* Ta3AlC2 (space group P63/mmc), +0.5% uniaxial strain along [1-100]: r2SCAN meta-GGA (remark: without LO-TO splitting) ω_max(Γ) 697 cm^-1
* TaV2Ga (space group P4/mmm): PBEsol+DMFT calculated electronic band gap 0.00 eV
* KTlInTaSe4 (space group I222): GGA-PBEsol electron effective mass m* 0.99 mₑ
* CdSeO4 (space group Pmn21): GGA-PBEsol calculated electronic band gap 2.18 eV
* HfRh2Cu (space group P4/mmm): rev-vdW-DF2 calculated electronic band gap 0.00 eV
* aluminum niobate (AlNbO4) (space group F-43m): SCAN (remark: doubtful) directionally averaged hole effective mass (harmonic mean) 2.163 mₑ
* BaSrGe4P4 (space group P2/m): r2SCAN+rVV10 energy relative to the composition-weighted average of SrGe2P2 and BaGe2P2 in their R-3m forms 3.398 meV atom⁻¹
* PdNi4 (space group I4/m): PBEsol+SOC mean density of states in a window of roughly ±0.4 eV centred on EF 1.513 states/eV per atom, maximum atom-resolved spin moment 0.678 μB, largest absolute orbital contribution to an atom's magnetic moment 0.055 μB
* Cd3Zn2STe4 (space group Cm): Stillinger-Weber (force field) lowest optical-branch frequency at the BZ center (negative for an imaginary mode) 57.53 cm^-1
* Sc4Zr (space group I4/m): HSE06 hybrid DFT mean density of states in a window of roughly ±0.2 eV centred on EF 0.957 states/eV per atom, GH 29.55 GPa, Hill-averaged Young's modulus 76.37 GPa, C11 95.16 GPa, C12 41.97 GPa, C13 47.76 GPa
* Ag5Au (space group Pmmm): HSE06 hybrid DFT mean density of states in a window of roughly ±0.4 eV centred on EF 0.223 states/eV per atom
* Ti2NbAl3 (space group Cmmm): GGA-PBEsol volume 15.9 Å³/atom
* Ge2Si (space group P3m1): PET-MAD-S 1.6 (machine-learned potential) formation energy from the elements 0.01 eV atom⁻¹
* Co3InN (space group Pm-3m): HSE06 hybrid DFT (remark: doubtful) lowest optical-branch frequency at the BZ center (negative for an imaginary mode) 172.4 cm^-1
* GaAl5N4P2 (space group P3m1): PET-MAD-S 1.6 (machine-learned potential) (remark: without LO-TO splitting) ω_max(Γ) 759 cm^-1
* CsVP2 (space group Fd-3m): HSE06 hybrid DFT calculated electronic band gap 0.00 eV